Calculated properties

compound  symmetry  system  functional  ħω_max [meV]
tetragonal TaTiC2  P4/mmm  -  DFT (r2SCAN)  98
tetragonal Ru2CaGe2  I4/mmm  -  DFT (r2SCAN)  35
1T-ZrS2  -  free holes  PBEsol on HSE06 bands with spin–orbit coupling  43
Chevrel phase Mo6CaS8  -  -  DFT (r2SCAN)  54
tetragonal Ga3ZnCa  I-4m2  -  DFT (r2SCAN)  32
rock-salt YSb  Fm-3m  -  DFT (r2SCAN)  24
VIr3  Pm-3m  -  DFT (r2SCAN)  35
orthorhombic Sc2Se  Cmcm  -  DFT (r2SCAN)  33